Simulation summary

With HSE06-D3(BJ)//r2SCAN+rVV10, we obtain for the reaction butanal → C4H7O* + H* (as an enolate) on hydroxylated monoclinic ZrO2 (-111) surface with a bridging OH density of 4.5 nm⁻² (slab cell with a surface area of 1.33 nm²) (remark: r2SCAN+rVV10 missed its lab check on barriers) a transition-state energy relative to the separated reactants of -0.71 eV.

With optB88-vdW//r2SCAN+rVV10, we obtain for the reaction [C5H7O2]* + HfCp(OMe)3 → OMe* + [C5H7O2]Hf(C5H5)(OMe)2 (HfCp(OMe)3 = (cyclopentadienyl)trimethoxohafnium) at a full inhibitor layer of acetylacetone (enol) (bound by Hacac + NH2* → C5H7O2* + NH3; 3.4 per nm²), less one molecule per cell, on amorphous Si3N4 with 4.3 NH2 and 4.3 NH per nm² (1.16 nm² cell) (remark: not checked against measurements; an unconfirmed saddle; its edge-sharing tetrahedra may be unusually reactive; one patch of a glass that a learned potential made; the slab has a lower form) a transition-state energy relative to the separated reactants of 1.64 eV and an activation barrier relative to the adsorbed state of 2.62 eV.

Calculations on the reaction HfCl4 → HfCl3* + Cl* at a full inhibitor layer of dichlorodimethylsilane (bound by SiMe2Cl2 → SiC2H6* + 2 Cl*; 2.0 per nm²) on W (110), bare (slab cell with a surface area of 1.48 nm²) with optB88-vdW//r2SCAN+rVV10 (remark: not checked against measurements; from a constrained structure, not a true saddle; the inhibitors move aside, over an unknown barrier) yield a transition-state energy relative to the separated reactants of -0.85 eV, an activation barrier relative to the adsorbed state of 0.30 eV and an E_TS(inhibited) − E_TS(uninhibited), each at its best site of 1.60 eV.

With r2SCAN+rVV10, we obtain for the reaction [C2H5O]* + MoO2Cl2 → Cl* + [C2H5O]MoO2Cl at a full inhibitor layer of ethanol (bound by EtOH + OH* → C2H5O* + H2O; 3.4 per nm²) on amorphous SiO2 with 4.1 OH per 100 Å² of surface (slab cell with a surface area of 1.45 nm²) (remark: not checked against measurements; an unconfirmed saddle; one patch of a glass that a learned potential made; the slab has a lower form) a transition-state energy relative to the separated reactants of 0.54 eV and an activation barrier relative to the adsorbed state of 1.11 eV.

With r2SCAN+rVV10, we obtain for the reaction O-H* + MoO2Cl2 → O-MoO2Cl* + HCl at a full inhibitor layer of acetylacetone (enol) (bound by Hacac + OH* → C5H7O2* + H2O; 3.3 per nm²), less one molecule per cell, on amorphous HfO2 with 6.7 OH per 100 Å² of surface (slab cell with a surface area of 1.19 nm²) (remark: not checked against measurements; from a constrained structure, not a true saddle; one patch of a glass that a learned potential made; the products lie above the transition state) a transition-state energy relative to the separated reactants of -0.87 eV and an E_TS(inhibited) − E_TS(uninhibited), each at its best site of 0.24 eV.

With r2SCAN+rVV10, we obtain for the reaction Si-H* + MoOCl4 → Si-Cl* + MoHOCl3 on H/Si(100)-(2×1) at one H per dimer atom (slab cell with a surface area of 1.18 nm²) (remark: this method missed its lab check on barriers) a transition-state energy relative to the separated reactants of 0.11 eV.

Calculations on the reaction Ru(tmm)(CO)3 → Ru(tmm)(CO)2* + CO* (Ru(tmm)(CO)3 = tricarbonyl(trimethylenemethane)ruthenium) at a full inhibitor layer of butyltrihydroxysilane (bound by Si(nBu)(OH)3 → SiC4H11O3* + ½ H2; 5.6 per nm²) on TiN (100), bare (slab cell with a surface area of 1.78 nm²) with optB88-vdW//r2SCAN+rVV10 (remark: not checked against measurements; a surface atom is drawn up, over an unknown barrier; from a constrained structure, not a true saddle) yield a transition-state energy relative to the separated reactants of 9.60 eV and an E_TS(inhibited) − E_TS(uninhibited), each at its best site of 10.17 eV.

Calculations on the reaction Hf(NMe2)4 → C8H23HfN4* + H* (by C-H scission; Hf(NMe2)4 = tetrakis(dimethylamido)hafnium) at a full inhibitor layer of 1,3-dimethylimidazol-2-ylidene (bound by IMe → C5H7N2* + ½ H2; 3.8 per nm²) on Ru (0001), bare (slab cell with a surface area of 1.57 nm²) with rev-vdW-DF2//r2SCAN+rVV10 (remark: not checked against measurements; a higher saddle may lie on the way) yield a transition-state energy relative to the separated reactants of 2.46 eV, an activation barrier relative to the adsorbed state of 3.06 eV and an E_TS(inhibited) − E_TS(uninhibited), each at its best site of 5.30 eV.

Calculations on the reaction [C6H5N]H* + MoO2Cl2 → [C6H5N]MoO2Cl* + HCl at a full inhibitor layer of aniline (bound by aniline → C6H6N* + ½ H2; 2.6 per nm²) on Mo (110), bare (slab cell with a surface area of 1.54 nm²) with rev-vdW-DF2//r2SCAN+rVV10 (remark: not checked against measurements) yield a transition-state energy relative to the separated reactants of 0.62 eV, an energy change of reaction from isolated reactants to adsorbed products of -0.33 eV and an E(separated products) − E(separated reactants) of 0.19 eV.

With rev-vdW-DF2//r2SCAN+rVV10, we obtain for the reaction O-H* + MoCp2H2 → O-MoH2(C5H5)* + CpH (MoCp2H2 = bis(cyclopentadienyl)dihydridomolybdenum) at a full inhibitor layer of bis(dimethylamino)dimethylsilane (bound by SiMe2(NMe2)2 + H* → SiC4H12N* + C2H7N; 1.8 per nm²) on amorphous Al2O3 with 7.2 OH per 100 Å² of surface (slab cell with a surface area of 1.11 nm²) (remark: not checked against measurements; one patch of a glass that a learned potential made; the slab has a lower form) a transition-state energy relative to the separated reactants of 2.09 eV, an activation barrier relative to the adsorbed state of 2.64 eV, an E_TS(inhibited) − E_TS(uninhibited), each at its best site of 1.45 eV, an energy change of reaction from isolated reactants to adsorbed products of 1.23 eV and an E(separated products) − E(separated reactants) of 1.38 eV.

With rev-vdW-DF2//r2SCAN+rVV10, we obtain for the reaction Hf(NMe2)4 → Hf(NMe2)3* + NMe2* (Hf(NMe2)4 = tetrakis(dimethylamido)hafnium) at a full inhibitor layer of 1,3-dimethylimidazol-2-ylidene (bound by IMe → C5H7N2* + ½ H2; 3.4 per nm²), less one molecule per cell, on Cu (111), bare (slab cell with a surface area of 1.48 nm²) (remark: not checked against measurements; the inhibitors move aside, over an unknown barrier) a transition-state energy relative to the separated reactants of 1.84 eV, an activation barrier relative to the adsorbed state of 2.68 eV and an energy change of reaction from isolated reactants to adsorbed products of 1.60 eV.